First-principles data

| compound | space group | method | remark | result | experiment |
|---|---|---|---|---|---|
| Ca$_4$Al$_2$Si$_2$O$_{11}$ | C2, No. 5 | r²SCAN+rVV10 | - | lattice thermal conductivity along the a axis at 300 K from the Boltzmann transport equation with r2SCAN 4.00 W/m-K; lattice thermal conductivity along the b axis at 300 K (BTE, r2SCAN) 3.35 W/m-K; lattice thermal conductivity along the c axis at 300 K (BTE, r2SCAN) 3.86 W/m-K; phonon mean-free-path at a normalised accumulated thermal conductivity of 0.5 at 300 K (Peierls–Boltzmann equation, r²SCAN) 10.5 nm; mean κ$_{lat}$ at 300 K with no phonon–isotope scattering (r2SCAN phonon BTE) 3.71 W/m-K; Γ$_{4ph}$/Γ$_{total}$ of heat-carrying phonons at 300 K (r2SCAN, BTE) 12.5 % | - |
| TaOsSb | F$\bar{4}$3m, No. 216 | r2SCAN | - | lattice thermal conductivity along the a axis at 300 K from the Boltzmann transport equation with r2SCAN 26.13 W/m-K; lattice thermal conductivity along the b axis at 300 K (BTE, r2SCAN) 26.13 W/m-K; lattice thermal conductivity along the c axis at 300 K (BTE, r2SCAN) 26.13 W/m-K; phonon mean-free-path at a normalised accumulated thermal conductivity of 0.5 at 300 K (Peierls–Boltzmann equation, r²SCAN) 65.4 nm; mean κ$_{lat}$ at 300 K with no phonon–isotope scattering (r2SCAN phonon BTE) 26.50 W/m-K; Γ$_{4ph}$/Γ$_{total}$ of heat-carrying phonons at 300 K (r2SCAN, BTE) 4.5 % | - |
| ThNiSn | F-43m | r2SCAN | - | lattice thermal conductivity along the a axis at 300 K from the Boltzmann transport equation with r2SCAN 6.58 W/m-K; lattice thermal conductivity along the b axis at 300 K (BTE, r2SCAN) 6.58 W/m-K; lattice thermal conductivity along the c axis at 300 K (BTE, r2SCAN) 6.58 W/m-K; phonon mean-free-path at a normalised accumulated thermal conductivity of 0.5 at 300 K (Peierls–Boltzmann equation, r²SCAN) 28.9 nm; mean κ$_{lat}$ at 300 K with no phonon–isotope scattering (r2SCAN phonon BTE) 6.68 W/m-K; Γ$_{4ph}$/Γ$_{total}$ of heat-carrying phonons at 300 K (r2SCAN, BTE) 7.4 % | - |
| In$_6$TeO$_{12}$ | R$\bar{3}$, No. 148 | r2SCAN | - | lattice thermal conductivity along the a axis at 300 K from the Boltzmann transport equation with r2SCAN 4.63 W/m-K; lattice thermal conductivity along the b axis at 300 K (BTE, r2SCAN) 4.63 W/m-K; lattice thermal conductivity along the c axis at 300 K (BTE, r2SCAN) 6.02 W/m-K; phonon mean-free-path at a normalised accumulated thermal conductivity of 0.5 at 300 K (Peierls–Boltzmann equation, r²SCAN) 65.3 nm; mean κ$_{lat}$ at 300 K with no phonon–isotope scattering (r2SCAN phonon BTE) 5.10 W/m-K; Γ$_{4ph}$/Γ$_{total}$ of heat-carrying phonons at 300 K (r2SCAN, BTE) 14.0 % | - |
| MgGa$_2$SiN$_4$ | I$\bar{4}$2m, No. 121 | r2SCAN | - | lattice thermal conductivity along the a axis at 300 K from the Boltzmann transport equation with r2SCAN 88.98 W/m-K; lattice thermal conductivity along the b axis at 300 K (BTE, r2SCAN) 88.98 W/m-K; lattice thermal conductivity along the c axis at 300 K (BTE, r2SCAN) 80.96 W/m-K; phonon mean-free-path at a normalised accumulated thermal conductivity of 0.5 at 300 K (Peierls–Boltzmann equation, r²SCAN) 296.9 nm; mean κ$_{lat}$ at 300 K with no phonon–isotope scattering (r2SCAN phonon BTE) 92.22 W/m-K; Γ$_{4ph}$/Γ$_{total}$ of heat-carrying phonons at 300 K (r2SCAN, BTE) 2.0 % | - |
| Sc3CrO6 | R-3 | r2SCAN | without scattering by spins | lattice thermal conductivity along the a axis at 300 K from the Boltzmann transport equation with r2SCAN 19.52 W/m-K; lattice thermal conductivity along the b axis at 300 K (BTE, r2SCAN) 19.52 W/m-K; lattice thermal conductivity along the c axis at 300 K (BTE, r2SCAN) 17.34 W/m-K; mean κ$_{lat}$ at 300 K with no phonon–isotope scattering (r2SCAN phonon BTE) 18.82 W/m-K; max. principal κ$_L$ (300 K, BTE, r2SCAN) 19.52 W/m-K | - |
| AcAs | Fm$\bar{3}$m, No. 225 | r2SCAN | - | lattice thermal conductivity along the a axis at 300 K from the Boltzmann transport equation with r2SCAN 10.07 W/m-K; lattice thermal conductivity along the b axis at 300 K (BTE, r2SCAN) 10.07 W/m-K; lattice thermal conductivity along the c axis at 300 K (BTE, r2SCAN) 10.07 W/m-K; phonon mean-free-path at a normalised accumulated thermal conductivity of 0.5 at 300 K (Peierls–Boltzmann equation, r²SCAN) 48.2 nm; mean κ$_{lat}$ at 300 K with no phonon–isotope scattering (r2SCAN phonon BTE) 10.07 W/m-K; Γ$_{4ph}$/Γ$_{total}$ of heat-carrying phonons at 300 K (r2SCAN, BTE) 12.0 % | - |
| Cu2InAlS4 | I-4 | r2SCAN | - | lattice thermal conductivity along the a axis at 300 K from the Boltzmann transport equation with r2SCAN 6.52 W/m-K; lattice thermal conductivity along the b axis at 300 K (BTE, r2SCAN) 6.52 W/m-K; lattice thermal conductivity along the c axis at 300 K (BTE, r2SCAN) 5.98 W/m-K; phonon mean-free-path at a normalised accumulated thermal conductivity of 0.5 at 300 K (Peierls–Boltzmann equation, r²SCAN) 172.3 nm; mean κ$_{lat}$ at 300 K with no phonon–isotope scattering (r2SCAN phonon BTE) 6.36 W/m-K; Γ$_{4ph}$/Γ$_{total}$ of heat-carrying phonons at 300 K (r2SCAN, BTE) 15.0 % | - |
| CuAl3As2Se2 | P-4m2 | r2SCAN | - | lattice thermal conductivity along the a axis at 300 K from the Boltzmann transport equation with r2SCAN 12.48 W/m-K; lattice thermal conductivity along the b axis at 300 K (BTE, r2SCAN) 12.48 W/m-K; lattice thermal conductivity along the c axis at 300 K (BTE, r2SCAN) 5.92 W/m-K; phonon mean-free-path at a normalised accumulated thermal conductivity of 0.5 at 300 K (Peierls–Boltzmann equation, r²SCAN) 96.5 nm; mean κ$_{lat}$ at 300 K with no phonon–isotope scattering (r2SCAN phonon BTE) 10.44 W/m-K; proportion of the scattering of heat-conducting phonons due to four-phonon processes at 300 K with the r²SCAN meta-GGA 15.4 % | - |
| Mo₂TcSe₄ | P-1 | r²SCAN+rVV10 | without scattering by electrons; metallic, and in good metals electrons carry most of the heat; the lattice part leaves out scattering by electrons, so may be too high | lattice thermal conductivity along the a axis at 300 K from the Boltzmann transport equation with r2SCAN 7.49 W/m-K; lattice thermal conductivity along the b axis at 300 K (BTE, r2SCAN) 6.85 W/m-K; lattice thermal conductivity along the c axis at 300 K (BTE, r2SCAN) 6.74 W/m-K; mean κ$_{lat}$ at 300 K with no phonon–isotope scattering (r2SCAN phonon BTE) 7.11 W/m-K; max. principal κ$_L$ (300 K, BTE, r2SCAN) 7.74 W/m-K | - |
| BaGa$_2$O$_3$S | Imm2, No. 44 | r2SCAN | - | lattice thermal conductivity along the a axis at 300 K from the Boltzmann transport equation with r2SCAN 2.12 W/m-K; lattice thermal conductivity along the b axis at 300 K (BTE, r2SCAN) 1.26 W/m-K; lattice thermal conductivity along the c axis at 300 K (BTE, r2SCAN) 1.61 W/m-K; phonon mean-free-path at a normalised accumulated thermal conductivity of 0.5 at 300 K (Peierls–Boltzmann equation, r²SCAN) 24.7 nm; mean κ$_{lat}$ at 300 K with no phonon–isotope scattering (r2SCAN phonon BTE) 1.67 W/m-K; Γ$_{4ph}$/Γ$_{total}$ of heat-carrying phonons at 300 K (r2SCAN, BTE) 19.9 % | - |
| Ba3MoN3 | P63/m | r2SCAN | without scattering by electrons; metallic, and in good metals electrons carry most of the heat; the lattice part leaves out scattering by electrons, so may be too high | lattice thermal conductivity along the a axis at 300 K from the Boltzmann transport equation with r2SCAN 1.76 W/m-K; lattice thermal conductivity along the b axis at 300 K (BTE, r2SCAN) 1.76 W/m-K; lattice thermal conductivity along the c axis at 300 K (BTE, r2SCAN) 3.55 W/m-K; mean κ$_{lat}$ at 300 K with no phonon–isotope scattering (r2SCAN phonon BTE) 2.37 W/m-K; max. principal κ$_L$ (300 K, BTE, r2SCAN) 3.55 W/m-K | - |
| MgCdTeSe | R3m, No. 160 | r²SCAN+rVV10 | - | lattice thermal conductivity along the a axis at 300 K from the Boltzmann transport equation with r2SCAN 7.05 W/m-K; lattice thermal conductivity along the b axis at 300 K (BTE, r2SCAN) 7.05 W/m-K; lattice thermal conductivity along the c axis at 300 K (BTE, r2SCAN) 5.54 W/m-K; phonon mean-free-path at a normalised accumulated thermal conductivity of 0.5 at 300 K (Peierls–Boltzmann equation, r²SCAN) 48.9 nm; mean κ$_{lat}$ at 300 K with no phonon–isotope scattering (r2SCAN phonon BTE) 6.73 W/m-K; Γ$_{4ph}$/Γ$_{total}$ of heat-carrying phonons at 300 K (r2SCAN, BTE) 24.4 % | - |
| Rb$_2$Zn$_3$O$_4$ | C2/c, No. 15 | r2SCAN | - | lattice thermal conductivity along the a axis at 300 K from the Boltzmann transport equation with r2SCAN 2.08 W/m-K; lattice thermal conductivity along the b axis at 300 K (BTE, r2SCAN) 2.21 W/m-K; lattice thermal conductivity along the c axis at 300 K (BTE, r2SCAN) 3.06 W/m-K; phonon mean-free-path at a normalised accumulated thermal conductivity of 0.5 at 300 K (Peierls–Boltzmann equation, r²SCAN) 25.1 nm; mean κ$_{lat}$ at 300 K with no phonon–isotope scattering (r2SCAN phonon BTE) 2.49 W/m-K; Γ$_{4ph}$/Γ$_{total}$ of heat-carrying phonons at 300 K (r2SCAN, BTE) 7.8 % | - |
| Sr3BiN | Pm-3m | r2SCAN | - | lattice thermal conductivity along the a axis at 300 K from the Boltzmann transport equation with r2SCAN 2.86 W/m-K; lattice thermal conductivity along the b axis at 300 K (BTE, r2SCAN) 2.86 W/m-K; lattice thermal conductivity along the c axis at 300 K (BTE, r2SCAN) 2.86 W/m-K; phonon mean-free-path at a normalised accumulated thermal conductivity of 0.5 at 300 K (Peierls–Boltzmann equation, r²SCAN) 6.9 nm; mean κ$_{lat}$ at 300 K with no phonon–isotope scattering (r2SCAN phonon BTE) 2.87 W/m-K; Γ$_{4ph}$/Γ$_{total}$ of heat-carrying phonons at 300 K (r2SCAN, BTE) 15.2 % | - |
| AgZnInTe3 | Cm | r2SCAN | - | lattice thermal conductivity along the a axis at 300 K from the Boltzmann transport equation with r2SCAN 2.46 W/m-K; lattice thermal conductivity along the b axis at 300 K (BTE, r2SCAN) 2.84 W/m-K; lattice thermal conductivity along the c axis at 300 K (BTE, r2SCAN) 2.28 W/m-K; phonon mean-free-path at a normalised accumulated thermal conductivity of 0.5 at 300 K (Peierls–Boltzmann equation, r²SCAN) 107.7 nm; mean κ$_{lat}$ at 300 K with no phonon–isotope scattering (r2SCAN phonon BTE) 2.56 W/m-K; Γ$_{4ph}$/Γ$_{total}$ of heat-carrying phonons at 300 K (r2SCAN, BTE) 25.5 % | - |
| SnSi$_2$S$_6$ | C2/c, No. 15 | r²SCAN+rVV10 | - | lattice thermal conductivity along the a axis at 300 K from the Boltzmann transport equation with r2SCAN 3.08 W/m-K; lattice thermal conductivity along the b axis at 300 K (BTE, r2SCAN) 2.65 W/m-K; lattice thermal conductivity along the c axis at 300 K (BTE, r2SCAN) 2.71 W/m-K; phonon mean-free-path at a normalised accumulated thermal conductivity of 0.5 at 300 K (Peierls–Boltzmann equation, r²SCAN) 49.6 nm; mean κ$_{lat}$ at 300 K with no phonon–isotope scattering (r2SCAN phonon BTE) 2.86 W/m-K; Γ$_{4ph}$/Γ$_{total}$ of heat-carrying phonons at 300 K (r2SCAN, BTE) 11.5 % | - |
| WFeSi | F$\bar{4}$3m, No. 216 | r2SCAN | - | lattice thermal conductivity along the a axis at 300 K from the Boltzmann transport equation with r2SCAN 37.99 W/m-K; lattice thermal conductivity along the b axis at 300 K (BTE, r2SCAN) 37.99 W/m-K; lattice thermal conductivity along the c axis at 300 K (BTE, r2SCAN) 37.99 W/m-K; phonon mean-free-path at a normalised accumulated thermal conductivity of 0.5 at 300 K (Peierls–Boltzmann equation, r²SCAN) 155.6 nm; mean κ$_{lat}$ at 300 K with no phonon–isotope scattering (r2SCAN phonon BTE) 39.11 W/m-K; Γ$_{4ph}$/Γ$_{total}$ of heat-carrying phonons at 300 K (r2SCAN, BTE) 1.5 % | - |
| Mg$_2$CdSe$_3$ | Cc, No. 9 | r²SCAN+rVV10 | - | lattice thermal conductivity along the a axis at 300 K from the Boltzmann transport equation with r2SCAN 5.64 W/m-K; lattice thermal conductivity along the b axis at 300 K (BTE, r2SCAN) 4.95 W/m-K; lattice thermal conductivity along the c axis at 300 K (BTE, r2SCAN) 5.48 W/m-K; phonon mean-free-path at a normalised accumulated thermal conductivity of 0.5 at 300 K (Peierls–Boltzmann equation, r²SCAN) 122.0 nm; mean κ$_{lat}$ at 300 K with no phonon–isotope scattering (r2SCAN phonon BTE) 5.43 W/m-K; relative weight of four-phonon processes in the scattering of heat-conducting phonons at 300 K from r2SCAN with van der Waals interactions 16.1 % | - |
| InGaS3 | Cmc21 | r²SCAN+rVV10 | - | lattice thermal conductivity along the a axis at 300 K from the Boltzmann transport equation with r2SCAN 8.21 W/m-K; lattice thermal conductivity along the b axis at 300 K (BTE, r2SCAN) 1.43 W/m-K; lattice thermal conductivity along the c axis at 300 K (BTE, r2SCAN) 7.13 W/m-K; phonon mean-free-path at a normalised accumulated thermal conductivity of 0.5 at 300 K (Peierls–Boltzmann equation, r²SCAN) 110.8 nm; mean κ$_{lat}$ at 300 K with no phonon–isotope scattering (r2SCAN phonon BTE) 5.61 W/m-K; Γ$_{4ph}$/Γ$_{total}$ of heat-carrying phonons at 300 K (r2SCAN, BTE) 5.0 % | - |
| skippenite (Bi$_2$TeSe$_2$) | R$\bar{3}$m, No. 166 | r²SCAN+rVV10 | - | lattice thermal conductivity along the a axis at 300 K from the Boltzmann transport equation with r2SCAN 2.17 W/m-K; lattice thermal conductivity along the b axis at 300 K (BTE, r2SCAN) 2.17 W/m-K; lattice thermal conductivity along the c axis at 300 K (BTE, r2SCAN) 0.79 W/m-K; phonon mean-free-path at a normalised accumulated thermal conductivity of 0.5 at 300 K (Peierls–Boltzmann equation, r²SCAN) 23.2 nm; mean κ$_{lat}$ at 300 K with no phonon–isotope scattering (r2SCAN phonon BTE) 1.72 W/m-K; Γ$_{4ph}$/Γ$_{total}$ of heat-carrying phonons at 300 K (r2SCAN, BTE) 7.4 % | thermal conductivity = 1.45 W/(m K) (n-type), thermal conductivity = 1.45 W/(m K) (n-type, conductivity 8.3e4 S/m) |
| Zn2TeS | I-42d | r2SCAN | - | lattice thermal conductivity along the a axis at 300 K from the Boltzmann transport equation with r2SCAN 13.96 W/m-K; lattice thermal conductivity along the b axis at 300 K (BTE, r2SCAN) 13.96 W/m-K; lattice thermal conductivity along the c axis at 300 K (BTE, r2SCAN) 14.24 W/m-K; phonon mean-free-path at a normalised accumulated thermal conductivity of 0.5 at 300 K (Peierls–Boltzmann equation, r²SCAN) 218.9 nm; mean κ$_{lat}$ at 300 K with no phonon–isotope scattering (r2SCAN phonon BTE) 14.98 W/m-K; Γ$_{4ph}$/Γ$_{total}$ of heat-carrying phonons at 300 K (r2SCAN, BTE) 19.2 % | - |
| La$_3$CuGeSe$_7$ | P6$_3$, No. 173 | r²SCAN+rVV10 | - | lattice thermal conductivity along the a axis at 300 K from the Boltzmann transport equation with r2SCAN 1.59 W/m-K; lattice thermal conductivity along the b axis at 300 K (BTE, r2SCAN) 1.59 W/m-K; lattice thermal conductivity along the c axis at 300 K (BTE, r2SCAN) 2.03 W/m-K; phonon mean-free-path at a normalised accumulated thermal conductivity of 0.5 at 300 K (Peierls–Boltzmann equation, r²SCAN) 39.2 nm; mean κ$_{lat}$ at 300 K with no phonon–isotope scattering (r2SCAN phonon BTE) 1.76 W/m-K; Γ$_{4ph}$/Γ$_{total}$ of heat-carrying phonons at 300 K (r2SCAN, BTE) 4.7 % | - |
| CeHf$_7$O$_{16}$ | P1, No. 1 | r2SCAN | - | lattice thermal conductivity along the a axis at 300 K from the Boltzmann transport equation with r2SCAN 6.12 W/m-K; lattice thermal conductivity along the b axis at 300 K (BTE, r2SCAN) 6.21 W/m-K; lattice thermal conductivity along the c axis at 300 K (BTE, r2SCAN) 5.90 W/m-K; phonon mean-free-path at a normalised accumulated thermal conductivity of 0.5 at 300 K (Peierls–Boltzmann equation, r²SCAN) 54.7 nm; mean κ$_{lat}$ at 300 K with no phonon–isotope scattering (r2SCAN phonon BTE) 5.91 W/m-K; Γ$_{4ph}$/Γ$_{total}$ of heat-carrying phonons at 300 K (r2SCAN, BTE) 3.5 % | - |